Computed values

crystal, method, "r‡(Si–Si), breaking bond [Å]", "absolute value of the transition-state imaginary frequency, frozen slab [1/cm]", net charge on the adsorbate at the saddle point (Bader partitioning) [e], ZPE(TS) − ZPE(reactant state) [eV]
SiHSiH* → 2 SiH* on Rh(100), rev-vdW-DF2, 4.09, 130, 1.51, -0.03